DFT results

polar orthorhombic (Pca21) ZrO2 with Ce on 6.25% of the cation sites, clamped to the polar phase's (001) plane at 0% biaxial strain, in its own lowest orientation, one quasi-random Zr30Ce2O64 cell by r2SCAN+rVV10 → average AIM (Bader) charge of Ce 2.41 e, average AIM (Bader) charge of Zr 2.69 e, average AIM (Bader) charge of O -1.34 e
Ce-doped m-HfO₂ (P21/c), 6.25 cat% Ce, polar-phase (111) in-plane lattice, ε_∥ = +3%, this phase in its lowest-energy epitaxial orientation, single quasirandom Hf₃₀Ce₂O₆₄ supercell by r2SCAN+rVV10 → average AIM (Bader) charge of Ce 2.41 e, average AIM (Bader) charge of Hf 2.72 e, average AIM (Bader) charge of O -1.35 e